calcium cadmium tin oxide CaCdSn2O6 (R3)
functional: HSE06
total magnetic moment per atom: 0.0 μ_B/atom

AgHg2AsBr2 (I-42d)
functional: r2SCAN+rVV10
total magnetic moment per atom: 0.0 μ_B/atom

WGeSi (I4mm)
functional: r2SCAN+rVV10
total magnetic moment per atom: 0.0 μ_B/atom

Dy3AgSiSe7 (P6_3)
functional: r2SCAN+rVV10
remark: 4f moments left out
total magnetic moment per atom: 0.0 μ_B/atom

cesium scandium oxide CsScO2 (I-42d)
functional: r2SCAN+rVV10
total magnetic moment per atom: 0.0 μ_B/atom

PdSi2As2 (P21/c)
functional: PBEsol
total magnetic moment per atom: 0.0 μ_B/atom

Nb3AsCl6 (P-6)
functional: r2SCAN+rVV10
total magnetic moment per atom: 0.0 μ_B/atom

strontium lead fluoride SrPb2F6 (Immm)
functional: HSE06
total magnetic moment per atom: 0.0 μ_B/atom

Cs2Ni3S4 (P63/mmc)
functional: r2SCAN
total magnetic moment per atom: 0.0 μ_B/atom

InAsO4 (I-4)
functional: r2SCAN
total magnetic moment per atom: 0.0 μ_B/atom

barium bismuth scandium oxide Ba2BiScO6 (Fm-3m)
functional: HSE06
total magnetic moment per atom: 0.0 μ_B/atom

rubidium silver vanadium sulfide RbAg2VS4 (I-42m)
functional: r2SCAN+rVV10
total magnetic moment per atom: 0.0 μ_B/atom

intermetallic CsKAu (Pnma)
functional: LDA
total magnetic moment per atom: 0.0 μ_B/atom

tetragonal ZrOS
functional: r2SCAN
total magnetic moment per atom: 0.0 μ_B/atom

europium tin fluoride Eu2SnF6 (I4/mmm)
functional: r2SCAN+rVV10
remark: the magnetic order is undecided
total magnetic moment per atom: 1.5 μ_B/atom

holmium palladium germanide HoPd2Ge (Pnma)
functional: r2SCAN
remark: 4f moments left out
total magnetic moment per atom: 0.0 μ_B/atom

AuSiBi (P213)
functional: r2SCAN
total magnetic moment per atom: 0.0 μ_B/atom

In4GeSiS4 (P2_1/m)
functional: HSE06
total magnetic moment per atom: 0.0 μ_B/atom

barium indium selenide BaIn2Se4 (Pnma)
functional: r2SCAN+rVV10
total magnetic moment per atom: 0.0 μ_B/atom

titanium indium hydride Ti9In3H2 (R3m)
functional: r2SCAN
remark: the magnetic order is undecided
total magnetic moment per atom: 0.1 μ_B/atom

monocelsian (BaAl2Si2O8)
functional: HSE06
total magnetic moment per atom: 0.0 μ_B/atom

LaB2C6 (Amm2)
functional: r2SCAN
total magnetic moment per atom: 0.0 μ_B/atom

sanmartinite (ZnWO4)
functional: r2SCAN+rVV10
total magnetic moment per atom: 0.0 μ_B/atom

CsCl-type ScPd
functional: r2SCAN
total magnetic moment per atom: 0.0 μ_B/atom

palladium tin sulfide PdSnS (Pca2_1)
functional: r2SCAN+rVV10
total magnetic moment per atom: 0.0 μ_B/atom

Ni3Pt3SnTe2 (I4mm)
functional: r2SCAN
total magnetic moment per atom: 0.0 μ_B/atom

Ca2BN2Cl (R-3m)
functional: r2SCAN
total magnetic moment per atom: 0.0 μ_B/atom

lithium barium chloride LiBaCl3 (Imma)
functional: PBE0
total magnetic moment per atom: 0.0 μ_B/atom

V3AsN (Cmcm)
functional: PBE
total magnetic moment per atom: 0.0 μ_B/atom

intermetallic Rh2CoGa (P4/mmm)
functional: r2SCAN
total magnetic moment per atom: 0.8 μ_B/atom

V2OBr4 (C2/m)
functional: r2SCAN+rVV10
total magnetic moment per atom: 0.6 μ_B/atom

potassium lithium titanium selenide K2Li2TiSe4 (P2/c)
functional: r2SCAN
total magnetic moment per atom: 0.0 μ_B/atom